Q: What does r2SCAN+SOC give for a Nb atom occupying a W lattice site in W3Ag [Pm-3m] (sublattice concentration 1/24)?
A: The mean density of states in a window of roughly ±0.4 eV centred on EF is 0.597 states/eV per atom.

Task: estimate the rVV10 result for a 2D form of Zr2S3Se [C2/m] (1 layer thick).
Answer: cleavage energy 0.33 J m-2